Calculated properties

* vulcanite CuTe (Pmmn), sheet, 2 layers: optB86b-vdW density of states within about 0.2 eV of the Fermi level 0.369 states/eV per atom
* indium vanadium carbide InVC2 (R3m, no. 160), (11-20)-oriented surface, 10.2 Å thick film: revPBE electron affinity 3.66 eV